Ti3VAl2C2 (No. 156) / r2SCAN / unit cell dimension a 3.007 angstrom / lattice parameter c 13.58 angstrom